DFT results

With DFT-PBE, we obtain for the (010) face of CoCuSi2 in Pmn21 (15.5 Å film) a mean density of states in a window of roughly ±0.2 eV centred on EF of 0.407 states/eV per atom.

With DFT (LDA), we obtain for TaSi in P63/mmc a mean density of states in a window of roughly ±0.2 eV centred on EF of 0.815 states/eV per atom.

With AM05, we obtain for hcp Ru in P63/mmc a mean density of states in a window of roughly ±0.2 eV centred on EF of 0.772 states/eV per atom.

Calculations on the (11-20) face of ZnSnBi2 in R3m (9.2 Å film) with PBE+D3(BJ) (remark: doubtful) yield a mean density of states in a window of roughly ±0.2 eV centred on EF of 0.162 states/eV per atom.